{"formula": "Σ7 (321)[-111] symmetric tilt grain boundary in bcc W", "case": "extension normal to the interface at 0 K, in-plane cell vectors frozen, 60-site bicrystal, minimum width 5.5 Å, interfaces 13 Å apart, 450 eV kinetic energy cutoff, strain relative to the solute-free bicrystal length, tensile stress positive", "xc": "DFT-r2SCAN", "remark": "not fully relaxed", "tensile stress at 15% strain [GPa]": 18.1, "tensile stress at 18% strain [GPa]": 19.0}
{"formula": "Σ = 5 (310) symmetric tilt boundary about [001] in fcc copper decorated with substitutional chlorine", "case": "1 Cl/(0.20 nm² GB), tension ⊥ GB, T = 0 K, fixed lateral cell, 40-site bicrystal, min. width 3.6 Å, GB–GB distance 12 Å, ε vs. clean bicrystal length, tension > 0", "xc": "DFT-PBEsol", "remark": "not fully relaxed", "tensile stress at 13.5% strain [GPa]": 5.3, "tensile stress at 15% strain [GPa]": 7.5}